When one NH3 molecule in glassy SiO_x at x = 1.75 (Si40O70 structural model) is calculated with transition-state theory on PBE0-D3(BJ) on r²SCAN+rVV10 geometries (remark: not checked against measurements; the glass is a bond-switching model; may hold only below about 10^3 Pa; uncertain by an order of magnitude or more; a real film may be far more permeable; in some cells a lower path may be missing), the log10 of the permeation coefficient in mol/(m·s·Pa) (low-pressure limit, 25 °C, median of 5 cells) is -25.3.